Computed values

* AuBe2 in Fd-3m, wavelength: 633, thickness: 10: r2SCAN smallest eigenvalue of the plasma frequency tensor 6.22 eV, intermediate principal plasma energy normalized to the largest 1, 633 nm reflectivity 48 %, −ε′/ε″ (633 nm) 0.13, CIE 1976 lightness (L*) 71, a* (CIE 1976 L*a*b*) 5
* ZnSc4N3 in P6_3/mmc: r2SCAN smallest eigenvalue of the plasma frequency tensor 1.25 eV, intermediate principal plasma energy normalized to the largest 1, solar absorptivity of a planar surface 52 %, daylight transmittance at a film thickness of 10 nm 63 %, −ε′/ε″ (633 nm) 0.07, 633 nm reflectivity 25 %
* YMgO in Cmce: r2SCAN smallest eigenvalue of the plasma frequency tensor 0.33 eV, intermediate principal plasma energy normalized to the largest 0.93, solar absorptivity of a planar surface 32 %, daylight transmittance at a film thickness of 200 nm 0.00 %, −ε′/ε″ (555 nm) 0.21, 555 nm reflectivity 70 %
* Sr4Nb3O10 in I4/mmm: r2SCAN smallest eigenvalue of the plasma frequency tensor 1.42 eV, intermediate principal plasma energy normalized to the largest 1, solar absorptivity of a planar surface 42 %, daylight transmittance at a film thickness of 10 nm 94 %, −ε′/ε″ (633 nm) 2.13, 633 nm reflectivity 70 %
* RbV4O10 in C2/m: r2SCAN smallest eigenvalue of the plasma frequency tensor 0.00 eV, intermediate principal plasma energy normalized to the largest 0.08, solar absorptivity of a planar surface 82 %, daylight transmittance at a film thickness of 10 nm 90 %, −ε′/ε″ (633 nm) 0.00, 633 nm reflectivity 13 %
* Y3GaO in Pnma, wavelength: 555, thickness: 200: r2SCAN smallest eigenvalue of the plasma frequency tensor 1.01 eV, intermediate principal plasma energy normalized to the largest 0.60, 555 nm reflectivity 46 %, −ε′/ε″ (555 nm) 0.00, CIE 1976 lightness (L*) 73.2, a* (CIE 1976 L*a*b*) 0.00
* Sc2CoIn in P4/mmm, wavelength: 633, thickness: 10: PBEsol smallest eigenvalue of the plasma frequency tensor 4.00 eV, intermediate principal plasma energy normalized to the largest 1, 633 nm reflectivity 47 %, −ε′/ε″ (633 nm) 0.00, CIE 1976 lightness (L*) 76, a* (CIE 1976 L*a*b*) -2
* CoPt2Al4 in R-3m, wavelength: 633, thickness: 10: PBEsol smallest eigenvalue of the plasma frequency tensor 3.37 eV, intermediate principal plasma energy normalized to the largest 1, 633 nm reflectivity 53 %, −ε′/ε″ (633 nm) 0.05, CIE 1976 lightness (L*) 79, a* (CIE 1976 L*a*b*) -5